First-principles data

Crystal; Symmetry; System; Method; Remark; Result
magnesium carbonate (MgCO₃); P321; neutral Va_O defect (site 2 of 2), 45-site supercell, all Δμ = 0 relative to the elemental phases; PBEsol; -; formation enthalpy 5.1 eV
InPt₈(001) surface; I4/mmm; 5.9 Å thick layer; r²SCAN; -; N(E) within ~0.2 eV of EF 1.062 states/eV per atom
Ni₂Fe₂Ir₃; Cmcm; -; PBEsol; -; "ρ 15.62 g/cc; average nearest-neighbor distance 2.502 Å; a-axis length 3.767 Å; lattice parameter b 24.15 Å; lattice constant c 3.767 Å; mean nearest-neighbour (NN) distance of nickel for a coordination number of 12 2.566 Å"
Sn₂SSe; Pmc2₁; two-dimensional structure, 2L; rev-vdW-DF2; -; energy of cleavage 0.5 J m⁻²
PbSnSe2; P4/nmm; -; PBEsol; -; formation energy from the elements -0.5 eV per atom
SnPb₄Se₅(100) surface; Immm; 8.6 Å thick layer; GAM; doubtful: it includes the strain energy of another functional's geometry; surface energy per unit area 0.1 J m⁻²
Ag₄Pd₅(100) surface; I4/mmm; 12.6 Å thick layer; PBEsol; -; surface energy per unit area 1.7 J m⁻²
RbK3Cu2As2; Pm; neutral Rb vacancy, 32-atom cell, from the pure elements; PET-OMat-S (machine-learned potential); -; formation enthalpy 0.6 eV
CuPt₉Cr₂; P4/mmm; -; PBEsol; -; "N(E) within ~0.4 eV of EF 1.112 states/eV per atom; spin polarization P close to the Fermi level 37.83 %; largest local magnetic moment (spin contribution) 2.502 μB"
Cd₂Cs₂SPo₂(010) surface; C2/m; 11.8 Å thick layer; PBEsol; -; electron affinity 3.2 eV
Cu₈Pt; I4/mmm; -; r²SCAN; -; "a-axis length 7.682 Å; lattice constant c 3.650 Å"
SnInAg(110) surface; F4̄3m; 4.7 Å thick layer; PBEsol; -; N(E) within ~0.2 eV of EF 0.477 states/eV per atom